{"formula": "antiparallel bilayer of BN in Ab Cb stacking", "case": "site order: bottom to top, uppercase = anion", "xc": "RPA@PBEsol on r2SCAN+rVV10 geometries", "remark": "not checked against measurements; sensitive to the layer spacing, which this method didn't relax", "energy relative to Ab Ba stacking [meV per unit cell]": 5.54}